Simulation summary

With HSE, we obtain for Cd2Si2AsP3 (space group C2) a theoretical least direct gap of 1.91 eV and a theoretical band gap with spin-orbit coupling of 1.90 eV. With r2SCAN+rVV10, we obtain for Rb2ZrAs2S6 (space group P-3) a mean Bader charge (Rb) of 0.83 e, a mean Bader charge (Zr) of 2.23 e, a mean Bader charge (As) of 0.84 e and a mean Bader charge (S) of -0.93 e.